When Y₃Al in Pm3̄m, no. 221 is calculated with DFT (r2SCAN), the Curie-Weiss temperature θCW is 232 K. When VIr3Ga2 in P4/mmm is calculated with r2SCAN + SOC, the V orbital moment for magnetization along [110] is 0.023 μ_B. We ran r2SCAN + SOC on Ni9IrGa2 in P4/mmm and found that its iridium orbital moment m_orb for S ∥ c is 0.119 μ_B and its orbital moment of Ir for a-axis magnetisation is 0.165 μ_B. We ran DFT (r2SCAN) on the 197Au Mössbauer effect in Ba₄PtAu₂ in C2/m, no. 12 and found that its Mössbauer quadrupole splitting of gold is -0.10 mm/s, its gold electric field gradient (Vzz) is -0.96 ×10²¹ V/m² and its gold electric field gradient (EFG) asymmetry parameter is 0.05. When a native zinc interstitial (Znᵢ) in MgZn₂O₃ in Imm2, no. 44 is calculated with r2SCAN with HSE06 band edges (remark: further charges may be stable), the double donor level (+2/+1) below Ec is 0.09 eV. We ran r2SCAN + SOC on Pd₇Pt₄Cu in P3̄m1, no. 164 and found that its magnetocrystalline anisotropy energy per unit volume is 0.065 MJ/m³ and its magnetocrystalline anisotropy (MCA) is 0.0080 meV per magnetic atom. We ran hybrid DFT (HSE06) on TlCoVS3 in P21/m and found that its calculated Eg (direct) is 1.12 eV and its calculated Eg (with SOC) is 1.07 eV. We ran HSE06 + SOC on In0.3125Al0.4375Ga0.25N/GaN on GaN(10−10) (remark: this method failed a lab check: barrier for holes) and found that its VBO (In₀.₃₁₂₅Al₀.₄₃₇₅Ga₀.₂₅N relative to GaN) is -0.066 eV. When holes in TaNiB₂ in Pnma, no. 62 is calculated with r2SCAN + SOC (remark: The undoped crystal's own electrons and holes change the coefficient by 10 μV/K or more up to 10²¹ per cm³ at 300 K, up to 10²¹ at 600 K and up to 10²¹ at 900 K, and the second set's often at heavier doping and lower temperature too. Those values hang on the overlap, and on giving electrons and holes the same relaxation time. r2SCAN can close a real gap. HSE06 gives these bands no gap), the absolute Seebeck coefficient S(T = 300 K) at doping level N = 1e+18 cm⁻³ is 2 uV/K, the absolute Seebeck coefficient S(T = 300 K) at doping level N = 1e+19 cm⁻³ is 2 uV/K and the absolute Seebeck coefficient S(T = 300 K) at doping level N = 1e+21 cm⁻³ is 3 uV/K. We ran DFT (r2SCAN) on LaNbIr₂Al in I4̄m2, no. 119 and found that its iridium electric field gradient (Vzz) is 18.1 ×10²¹ V/m², its iridium electric field gradient (EFG) asymmetry parameter is 0.48, its modulus of the iridium nuclear quadrupole coupling e²Qq/h is 357 MHz and its highest pure quadrupole resonance frequency of iridium is 185 MHz. When ordered ZnTe₀.₅Se₀.₅ in Cm, no. 8 is calculated with r2SCAN+rVV10, the one-dimensional rms displacement of Zn atoms at 0 K is 0.049 Å, the one-dimensional rms displacement of Te atoms at 0 K is 0.039 Å and the one-dimensional rms displacement of Se atoms at 0 K is 0.043 Å. When Cs₃AgMn₂Cl₉ in P3̄m1, no. 164 is calculated with DFT (r2SCAN), the magnon stiffness constant D is 348 meV Å² and the Aex is 3.2 pJ/m.